Calculated properties

1. CuCoCrO4 (P4122): r²SCAN+U Co quadrupolar coupling constant C_Q (absolute value) 11.5 MHz, highest pure quadrupole resonance frequency of cobalt 2.44 MHz, principal EFG component V_zz at the Cr site -1.87 ×10²¹ V/m², asymmetry parameter of the electric field gradient at Cr 0.94, Cr quadrupolar coupling constant C_Q (absolute value) 6.79 MHz, highest pure quadrupole resonance frequency of chromium 3.86 MHz
2. apatite-type Pb5V3O12Cl: r²SCAN Cl quadrupolar coupling constant C_Q (absolute value) 0.209 MHz, highest pure quadrupole resonance frequency of chlorine 0.104 MHz
3. KScGeCl6 (No. 163): r²SCAN+rVV10 Sc quadrupolar coupling constant C_Q (absolute value) 0.425 MHz, highest pure quadrupole resonance frequency of scandium 0.091 MHz, principal EFG component V_zz at the Ge site 0.35 ×10²¹ V/m², asymmetry parameter of the electric field gradient at Ge 0.00, Ge quadrupolar coupling constant C_Q (absolute value) 1.65 MHz, highest pure quadrupole resonance frequency of germanium 0.275 MHz
4. Cs2NaYbCl6 (Fm-3m): r²SCAN+rVV10 Na quadrupolar coupling constant C_Q (absolute value) 0.018 MHz, highest pure quadrupole resonance frequency of sodium 0.009 MHz, principal EFG component V_zz at the Cl site 4.13 ×10²¹ V/m², asymmetry parameter of the electric field gradient at Cl 0.16, Cl quadrupolar coupling constant C_Q (absolute value) 8.15 MHz, highest pure quadrupole resonance frequency of chlorine 4.09 MHz
5. CaLaRu2Sn2 (No. 99): r²SCAN La quadrupolar coupling constant C_Q (absolute value) 11.2 MHz, highest pure quadrupole resonance frequency of lanthanum 2.40 MHz, principal EFG component V_zz at the Ru site 3.30 ×10²¹ V/m², asymmetry parameter of the electric field gradient at Ru 0.68, Ru quadrupolar coupling constant C_Q (absolute value) 36.7 MHz, highest pure quadrupole resonance frequency of ruthenium 10.2 MHz
6. K2Ca2WO6 (No. 12): r²SCAN Ca quadrupolar coupling constant C_Q (absolute value) 3.10 MHz, highest pure quadrupole resonance frequency of calcium 0.665 MHz, principal EFG component V_zz at the W site 8.40 ×10²¹ V/m², asymmetry parameter of the electric field gradient at W 0.01
7. Nb2VAuN (P4/mmm): r²SCAN V quadrupolar coupling constant C_Q (absolute value) 7.63 MHz, highest pure quadrupole resonance frequency of vanadium 1.63 MHz, principal EFG component V_zz at the N site 1.17 ×10²¹ V/m², asymmetry parameter of the electric field gradient at N 0.00, N quadrupolar coupling constant C_Q (absolute value) 0.576 MHz, highest pure quadrupole resonance frequency of nitrogen 0.432 MHz
8. Ba2Ir3PdSb4 (No. 115): r²SCAN Pd quadrupolar coupling constant C_Q (absolute value) 77.2 MHz, highest pure quadrupole resonance frequency of palladium 23.2 MHz
9. TaSbO4 (No. 33): r²SCAN Sb quadrupolar coupling constant C_Q (absolute value) 448 MHz, highest pure quadrupole resonance frequency of antimony 133 MHz
10. NaCa2Si3O8(OH) (P-1): r²SCAN H quadrupolar coupling constant C_Q (absolute value) 0.108 MHz, highest pure quadrupole resonance frequency of hydrogen 0.085 MHz
11. Sc6RuAs2 (No. 189): r²SCAN As quadrupolar coupling constant C_Q (absolute value) 2.13 MHz, highest pure quadrupole resonance frequency of arsenic 1.13 MHz
12. Ti3Nb3Ge2Si (No. 189): r²SCAN Nb quadrupolar coupling constant C_Q (absolute value) 33.5 MHz, highest pure quadrupole resonance frequency of niobium 5.37 MHz, principal EFG component V_zz at the Ge site 3.81 ×10²¹ V/m², asymmetry parameter of the electric field gradient at Ge 0.00, Ge quadrupolar coupling constant C_Q (absolute value) 18.1 MHz, highest pure quadrupole resonance frequency of germanium 3.01 MHz
13. Mn4ZnInN2 (P-6m2): r²SCAN In quadrupolar coupling constant C_Q (absolute value) 271 MHz, highest pure quadrupole resonance frequency of indium 45.1 MHz, principal EFG component V_zz at the N site 0.42 ×10²¹ V/m², asymmetry parameter of the electric field gradient at N 0.18, N quadrupolar coupling constant C_Q (absolute value) 0.208 MHz, highest pure quadrupole resonance frequency of nitrogen 0.165 MHz
14. CaCoRhB2 (I-4m2): r²SCAN Co quadrupolar coupling constant C_Q (absolute value) 16.1 MHz, highest pure quadrupole resonance frequency of cobalt 3.45 MHz, principal EFG component V_zz at the Rh site 11.1 ×10²¹ V/m², asymmetry parameter of the electric field gradient at Rh 0.00, principal EFG component V_zz at the B site 1.18 ×10²¹ V/m², asymmetry parameter of the electric field gradient at B 0.04
15. La3Ru2Pd (P4/mmm): r²SCAN Pd quadrupolar coupling constant C_Q (absolute value) 5.37 MHz, highest pure quadrupole resonance frequency of palladium 1.61 MHz
16. Na3CuSe2 (No. 167): r²SCAN+rVV10 Cu quadrupolar coupling constant C_Q (absolute value) 52.8 MHz, highest pure quadrupole resonance frequency of copper 26.4 MHz, principal EFG component V_zz at the Se site 9.41 ×10²¹ V/m², asymmetry parameter of the electric field gradient at Se 0.00